Computed values

PBEsol on rescaled r²SCAN geometries gives a free-standing 0.44 nm thick (100) film of CoSi [P2$_1$3] (8 atomic layers, both faces Co/Si-terminated and cut 0.87 Å above the next Co/Si layer, 300 K, current along the less conductive in-plane <100> axis) (remark: not checked against measurements; the relaxation wasn't fully converged; functionals differ widely on its moments) a ballistic conductance divided by width (G$_b$/W) of 1.89 G₀/nm, a ballistic conductance per unit cross-sectional area of 0.334 ×10¹⁵ S/m², a ratio of ballistic conductance per cross-sectional area to that of the bulk of 4.42 and a CRTA conductivity divided by the bulk value at identical τ of 5.67.
r²SCAN gives a free-standing 0.61 nm thick (100) film of Al$_3$Sc [Pm-3m] (3 atomic layers, both faces Al-terminated, with 6 O atoms/nm² adsorbed in an ordered layer on the top face, 300 K, current along [011]) (remark: not checked against measurements) a ballistic conductance divided by width (G$_b$/W) of 3.85 G₀/nm, a ballistic conductance per unit cross-sectional area of 0.486 ×10¹⁵ S/m², a ratio of ballistic conductance per cross-sectional area to that of the bulk of 0.851, a CRTA conductivity divided by the bulk value at identical τ of 0.723 and a fraction of the adsorbate-free film's ballistic conductance along the same lattice direction of 0.708.
RPBE on rescaled r²SCAN geometries gives a free-standing 1.18 nm thick (111) film of Mo [Im-3m] (13 atomic layers, 300 K, current along [10-1]) (remark: not checked against measurements) a ballistic conductance divided by width (G$_b$/W) of 7.77 G₀/nm, a ballistic conductance per unit cross-sectional area of 0.505 ×10¹⁵ S/m², a ratio of ballistic conductance per cross-sectional area to that of the bulk of 0.433 and a CRTA conductivity divided by the bulk value at identical τ of 0.149.
r²SCAN gives a free-standing 0.45 nm thick (100) film of RuAl [Pm-3m] (3 atomic layers, both faces Al-terminated, 300 K, current along [011]) (remark: not checked against measurements; magnetic here, unlike the bulk, perhaps spuriously) a width-normalised ballistic conductance for a chemical potential shift of -0.2 eV of 2.44 G₀/nm, a width-normalised ballistic conductance for a chemical potential shift of -0.1 eV of 2.92 G₀/nm, a width-normalised ballistic conductance for a chemical potential shift of +0.1 eV of 3.22 G₀/nm and a width-normalised ballistic conductance for a chemical potential shift of +0.2 eV of 3.37 G₀/nm.
PBEsol + non-self-consistent spin-orbit coupling on rescaled r²SCAN geometries gives a free-standing 1.68 nm thick (10-10) film of MoP [P-6m2] (12 atomic layers, unlike faces with the top one P-terminated, 300 K, current along [0001]) (remark: not checked against measurements) a ballistic conductance divided by width (G$_b$/W) of 12.0 G₀/nm, a ballistic conductance per unit cross-sectional area of 0.555 ×10¹⁵ S/m², a ratio of ballistic conductance per cross-sectional area to that of the bulk of 0.732 and a CRTA conductivity divided by the bulk value at identical τ of 0.453.
PBEsol + non-self-consistent spin-orbit coupling on rescaled r²SCAN geometries predicts that a free-standing 0.47 nm thick (110) film of Nb [Im-3m] (2 atomic layers, 300 K, current along [1-1-1]) (remark: not checked against measurements) has a width-normalised ballistic conductance for a chemical potential shift of -0.2 eV of 9.43 G₀/nm, a width-normalised ballistic conductance for a chemical potential shift of -0.1 eV of 10.2 G₀/nm, a width-normalised ballistic conductance for a chemical potential shift of +0.1 eV of 9.85 G₀/nm and a width-normalised ballistic conductance for a chemical potential shift of +0.2 eV of 9.84 G₀/nm.
PBEsol on rescaled r²SCAN geometries gives a free-standing 1.05 nm thick (110) film of RhAl [Pm-3m] (5 atomic layers, with 8 N atoms/nm² adsorbed in an ordered layer on the top face, 300 K, current along [1-10]) (remark: not checked against measurements; functionals differ widely on its moments) a ballistic conductance divided by width (G$_b$/W) of 5.40 G₀/nm, a ballistic conductance per unit cross-sectional area of 0.398 ×10¹⁵ S/m², a ratio of ballistic conductance per cross-sectional area to that of the bulk of 0.941, a CRTA conductivity divided by the bulk value at identical τ of 0.628 and a fraction of the adsorbate-free film's ballistic conductance along the same lattice direction of 1.02.
GGA-PBEsol predicts that a free-standing 4.07 nm thick (111) film of Pt [Fm-3m] (18 atomic layers, 300 K, current along [10-1]) (remark: not checked against measurements) has a ballistic conductance divided by width (G$_b$/W) of 96.9 G₀/nm, a ballistic conductance per unit cross-sectional area of 1.85 ×10¹⁵ S/m², a ratio of ballistic conductance per cross-sectional area to that of the bulk of 0.863 and a CRTA conductivity divided by the bulk value at identical τ of 0.707.
PBEsol on rescaled r²SCAN geometries predicts that a free-standing 0.27 nm thick (11-20) film of Ru [P6$_3$/mmc] (2 atomic layers, 300 K, current along [1-100]) (remark: not checked against measurements; functionals differ widely on its moments) has a width-normalised ballistic conductance for a chemical potential shift of -0.2 eV of 5.02 G₀/nm, a width-normalised ballistic conductance for a chemical potential shift of -0.1 eV of 5.06 G₀/nm, a width-normalised ballistic conductance for a chemical potential shift of +0.1 eV of 3.26 G₀/nm and a width-normalised ballistic conductance for a chemical potential shift of +0.2 eV of 2.55 G₀/nm.
PBEsol + non-self-consistent spin-orbit coupling on rescaled r²SCAN geometries gives a free-standing 1.78 nm thick (101) film of WSi$_2$ [I4/mmm] (18 atomic layers, both faces Si-terminated and cut 0.99 Å above the next W layer, 300 K, current along [1-1-1]) (remark: not checked against measurements) a width-normalised ballistic conductance for a chemical potential shift of -0.2 eV of 8.42 G₀/nm, a width-normalised ballistic conductance for a chemical potential shift of -0.1 eV of 8.05 G₀/nm, a width-normalised ballistic conductance for a chemical potential shift of +0.1 eV of 6.31 G₀/nm and a width-normalised ballistic conductance for a chemical potential shift of +0.2 eV of 4.97 G₀/nm.
PBEsol + non-self-consistent spin-orbit coupling on rescaled r²SCAN geometries gives a free-standing 0.75 nm thick (111) film of Mo$_3$Al [Pm-3n] (11 atomic layers, both faces Al-terminated, 300 K, current along [1-21]) (remark: not checked against measurements) a width-normalised ballistic conductance for a chemical potential shift of -0.2 eV of 2.40 G₀/nm, a width-normalised ballistic conductance for a chemical potential shift of -0.1 eV of 2.07 G₀/nm, a width-normalised ballistic conductance for a chemical potential shift of +0.1 eV of 3.10 G₀/nm and a width-normalised ballistic conductance for a chemical potential shift of +0.2 eV of 2.54 G₀/nm.
PBEsol + non-self-consistent spin-orbit coupling on rescaled r²SCAN geometries gives a free-standing 1.19 nm thick (111) film of W [Im-3m] (13 atomic layers, 300 K, current along [1-21]) (remark: not checked against measurements) a width-normalised ballistic conductance for a chemical potential shift of -0.2 eV of 6.31 G₀/nm, a width-normalised ballistic conductance for a chemical potential shift of -0.1 eV of 5.77 G₀/nm, a width-normalised ballistic conductance for a chemical potential shift of +0.1 eV of 6.15 G₀/nm and a width-normalised ballistic conductance for a chemical potential shift of +0.2 eV of 4.90 G₀/nm.
r²SCAN on rescaled PBEsol geometries predicts that a free-standing 0.8 nm thick (110) film of CoAl [Pm-3m] (4 atomic layers, with 8.9 F atoms/nm² adsorbed in an ordered layer on the top face, 300 K, current along [001]) (remark: not checked against measurements) has a ballistic conductance divided by width (G$_b$/W) of 9.14 G₀/nm, a ballistic conductance per unit cross-sectional area of 0.888 ×10¹⁵ S/m², a ratio of ballistic conductance per cross-sectional area to that of the bulk of 2.13, a CRTA conductivity divided by the bulk value at identical τ of 1.49 and a fraction of the adsorbate-free film's ballistic conductance along the same lattice direction of 1.01.
r²SCAN predicts that a free-standing 2.22 nm thick (111) film of Ir [Fm-3m] (10 atomic layers, 300 K, current along [1-21]) (remark: not checked against measurements) has a width-normalised ballistic conductance for a chemical potential shift of -0.2 eV of 48.4 G₀/nm, a width-normalised ballistic conductance for a chemical potential shift of -0.1 eV of 48.2 G₀/nm, a width-normalised ballistic conductance for a chemical potential shift of +0.1 eV of 49.1 G₀/nm and a width-normalised ballistic conductance for a chemical potential shift of +0.2 eV of 46.7 G₀/nm.
RPBE on rescaled r²SCAN geometries gives a free-standing 2.36 nm thick (001) film of NbAs [I4$_1$md] (16 atomic layers, unlike faces with the top one Nb-terminated, 300 K, current along the less conductive in-plane <100> axis) (remark: not checked against measurements) a ballistic conductance divided by width (G$_b$/W) of 6.72 G₀/nm, a ballistic conductance per unit cross-sectional area of 0.219 ×10¹⁵ S/m², a ratio of ballistic conductance per cross-sectional area to that of the bulk of 4.10, a CRTA conductivity divided by the bulk value at identical τ of 2.91 and a majority-spin fraction of the ballistic conductance of 49 %.
PBEsol on rescaled r²SCAN geometries gives a free-standing 1.72 nm thick (110) film of PtAl [P213] (30 atomic layers, both faces Al-terminated and cut 0.65 Å above the next Al/Pt layer, 300 K, current along [1-10]) (remark: not checked against measurements) a ballistic conductance divided by width (G$_b$/W) of 8.26 G₀/nm, a ballistic conductance per unit cross-sectional area of 0.372 ×10¹⁵ S/m², a ratio of ballistic conductance per cross-sectional area to that of the bulk of 1.84 and a CRTA conductivity divided by the bulk value at identical τ of 1.38.